monoclinic HfO2 (space group #14), complex of a vacant Hf site and a Zr-on-Hf substitution (Va_Hf–Zr_Hf) | PBE0 (remark: Zr_Hf–v_Hf(-4) may not be converged; v_Hf(-4) may not be converged) | binding energy E_b for (Zr_Hf–Va_Hf)^{4-} from Zr_Hf^{0} + Va_Hf^{4-} (positive = bound) 0.10 eV